Calculated properties

Q: What does HSE06 give for cubic diamond (C)?
A: The theoretical E_g (direct) is 6.972 eV.
Measurements on it find a smallest direct gap of 7.3 eV (diamond, 298 K).

Task: estimate the PBEsol result for Ag2Cd (I4/mmm) (-1.5% biaxial strain in the (001) plane) (remark: doubtful).
Answer: ΔE vs. the undeformed cell 2.652 meV/atom

Task: estimate the PBE+SOC result for a 2D sheet of TiSSe (on the lattice of ZrSSe).
Answer: conduction band minimum below the vacuum level 5.54 eV

Task: estimate the GLLB-SC result for ordered Ge0.25Si0.75 (Cm) (+1% uniaxial strain along [100]).
Answer: theoretical E_g (direct) 1.078 eV